Calculated properties

When monoclinic (P21/c) HfO2 with Sr on 6.25% of the cation sites and W on 6.25% of the cation sites (stress-free, one quasi-random Hf28Sr2W2O64 cell) is calculated with DFT (r2SCAN), the mean static relative permittivity at constant strain is 20.0, the lowest principal low-frequency permittivity at constant strain, electronic plus ionic is 16.2, the intermediate principal component of the static permittivity tensor (clamped) is 21.1 and the largest principal static dielectric constant at fixed strain is 22.9. We ran optB88-vdW//rev-vdW-DF2 on the reaction Ni(dmap)2* → Ni(dmap)* + dmap* on Ni/Si-terminated NiSi(111) precovered with 10.4 O per nm² (1.54 nm² cell, dmap: 1-dimethylamino-2-propoxide) (remark: the same calculation in rev-vdW-DF2 missed its lab check on clean surfaces' barriers; the surface itself rearranges; the layer rearranges into a lower form than its reference; an adsorbed state may be short-lived; the layer has a lower arrangement that the search missed; the barrier may be far too high, as the path may not begin at the reactant's lowest pose; counts from the reactant's rearranged layer; the top may be too high, as its layer is in a higher form than the reactant's; may include a further rebuilding of the surface; a lower path may have been missed) and found that its transition-state energy relative to the adsorbed reactant is 1.56 eV. When the aqueous cleavage of the Sn-O bond of Sn(CH3)2(OH)-OSn(OH)2CH3 (a cluster model of a tin-oxo resist) by HF with H3O⁺ (extra explicit H2O: 3, etchant: 1 mol/L, preassociated, pathway: metal binds incoming ligand first) is calculated with LC-ωPBE-D3(BJ)/SMD//B3LYP-D4 (remark: this method missed its lab check; the change with temperature is unreliable; a lower path may exist; the metal has fewer neighbors than in many solids, so may react far more easily than its film; the metal may hold too few waters; ωB97M-V's barriers on metals are below measured ones; forms with a further bridge, which can be much lower, were left out), the log₁₀(k_TST/s⁻¹) per bond (80 °C, [preassociated etchant] = 1 M) is 7.7. We ran DFT (r2SCAN) on a B substitutional on Si adjacent to a Be substitutional on Si in 4H-SiC in P63mc (4H polytype, charge -1, C1 symmetry, local vibrational mode: the 3rd highest of 3, mostly of atoms other than the defect's B and Be, in a phonon gap) (remark: its lab check passed, but had no case like this) and found that its harmonic vibrational wavenumber is 708 cm⁻¹ and its harmonic wavenumber for ¹²C → ¹³C isotopic substitution at a site 1.80 Å from the Be atom of the defect is 698 cm⁻¹. When the reaction Al(C2H5)2* + F* + Zn(C2H5)2(g) → Al(C2H5)3* + ZnF(C2H5)(g) at a top Al atom (originally bonded to 5 F) on α-AlF3(11-20) (1.39 nm² supercell) is calculated with rev-vdW-DF2//r2SCAN+rVV10 (remark: not checked against measurements; a state may be metastable), the reaction energy of the ligand's uptake is 1.31 eV. We ran hybrid DFT (HSE06) on a Na substitutional on Zn adjacent to an O-site vacancy in ZnO (overall spin moment 0 μB when the defect charge is +1, 1 μB when it is 0) (remark: one charge is never the lowest (negative U)) and found that its mass-weighted structural difference ΔQ = (Σ mi ΔR_i²)^½ between charge states +1 and 0 is 6.38 amu^½ Å and its largest shift in atomic position between the relaxed +1 and 0 charge states is 0.45 Å. We ran B3LYP-D4/C-PCM on the transition state in the aqueous oxidation of the Ge-H bond of Ge(SiH3)3-H (a cluster model of SiGe) by H2O2 with F⁻ (3 further explicit waters, etchant at 1 mol/L, its parts already together, one-step oxidation; at this point: Ge-O forms, H-O forms, Ge-H breaks, O-O breaks and H transfer) and found that its Ge–H distance to the leaving group is 1.670 Å, its modulus of the imaginary frequency ωi is 834 cm⁻¹, its d(Ge–O) of the forming bond is 2.938 Å and its ∠(incoming group···central atom–leaving group) is 9 degrees. When 2H-MoSe2:S (P63/mmc, 6.25% Se-site substitution, [S] = 2.0×10²¹ cm⁻³) (bulk layered structure, periodically repeated neutral impurities, r2SCAN+rVV10 lattice of the pure host, spin-orbit coupling not included) is calculated with TASK on r2SCAN+rVV10 geometries (remark: not checked against measurements), the relative conduction band velocity at EF assuming one electron per dopant (doped over undoped, with the dopant-array band-folding correction) is 0.96, the fraction of spectral weight remaining in the unfolded conduction band at the one-electron-per-dopant filling level is 98 %, the S-derived fraction of the conduction band (CB) at the nominal Fermi level for one electron per impurity is 0.9 % and the projection of the pristine host conduction band onto the atom the dopant replaces, at the Fermi energy assuming one electron per dopant is 1.3 %. We ran ωB97M-V//ωB97X-D3(BJ) on the reactant-side complex (gas-phase protolysis, In(CH3)3 + H2O2 → In(CH3)2(OOH) + CH4) (total electron spin 0) (remark: not checked against measurements) and found that its 298 K enthalpy referenced to the isolated reactants is -38.3 kJ/mol. We ran B2GP-PLYP-D3(BJ)//ωB97X-D3(BJ) on gaseous Cr(CO)5(OH2) (name: aquapentacarbonylchromium) (remark: not checked against measurements; the double hybrid and the other functionals disagree; spin-contaminated) and found that its E(neutral) − E(anion) with both at the neutral equilibrium geometry is -0.16 eV. We ran HSE06 ΔSCF on r2SCAN geometries on an In atom (with a share of the trapped electrons; neighbours O at 2.09, 2.10, 2.22 and 2.22 Å; nearest metal Ga at 2.70 Å; 3.15 Å from the defect) at interstitial H (charge -1; as a hydroxyl; nearest metals Ga at 2.3 Å, In at 2.3 Å, In at 2.6 Å, In at 2.9 Å and Ga at 2.9 Å) in amorphous 3:2:1 indium-gallium-zinc oxide (remark: not checked against measurements; a learned potential made the glass; it may ionize in a larger cell; metals trap two of the electrons, and in HSE06 such forms are almost never as stable as charge +1; without the cell's charged background, about 0.2 eV higher per unit of positive charge) and found that its XPS chemical shift ΔEb of the In 3d level relative to its mean in the defect-free film is -0.79 eV. When antipolar orthorhombic ZrO2 (Pbca) with 3.12% N substitution on the anion sublattice and 1.56% compensating vacancies on the O sublattice (Zr32O61N2 supercell in its lowest-energy orientation, clamped to the +2% biaxially strained (001) plane of the polar phase) is calculated with HSE06 on r2SCAN+rVV10 geometries (remark: not checked against measurements), the HOMO energy relative to the polar Pca2_1 film, anion-aligned is -0.09 eV and the CBM relative to the polar Pca21 film's CBM, anion-aligned is -0.01 eV. When the band of the scissor of CH2 bonded to C and Ir (one mode per cell) at the reacting site before the step ZnEt* → Zn* + Et* (earlier: ZnEt2 dissociates at its bond to Et) on bare Ir(111) (1.0 nm² cell) is calculated with r2SCAN+rVV10 (remark: not checked against measurements; noisy force constants), the IR intensity per cell with the field normal to the surface is 0.0 km/mol. We ran rev-vdW-DF2//r2SCAN+rVV10 on the reaction H2O(g) → OH* + H* (dissociative adsorption; OH goes to the Ga atom and H to the As atom) at the two atoms of one dimer (bare Ga and bare As) on clean GaAs(001)-c(4×4)α (the dimer is the middle one of its block, 1.28 nm² cell) (remark: r2SCAN+rVV10 missed its lab check on barriers) and found that its surface reaction barrier from the adsorbed reactant, E_act is 1.30 eV, its ETS − E(separated reactants) is 0.75 eV and its ΔE‡_rev is 0.87 eV. We ran ωB97X-D3(BJ) on the reactant-side complex (gas-phase protolysis, WO2Cl2 + CH3CH2OH → WO2(CH3CH2O)Cl + HCl) (total electron spin 0) and found that its S − ΣS(free reactants) at 298 K, 1 bar is -167.7 J/(mol K) and its Hirshfeld group charge Q of the atoms originating from the first reactant is -0.26 e. When CHCHCHCHC adsorbed on Si-terminated Mo5Si3(110) is calculated with rev-vdW-DF2 (remark: this method missed its lab check), the formation energy referenced to gas-phase CH4 and H2 is 5.42 eV.